Calculated properties

1. Tl2Mn2O7 (Fd-3m, No. 227), neutral O vacancy (V_O): r2SCAN+U net moment change per monovacancy (ΔM_vac) 1.87 Bohr magnetons
2. C14 YMg2 (P63/mmc): r2SCAN meta-GGA net magnetization 0.00 Bohr magnetons per atom